[r2SCAN] Sr2ScAlS5 (Cmc21): energy above hull (E_hull) = 12 meV per atom, E_coh = 4.98 eV per atom, theoretical density = 3.28 g cm⁻³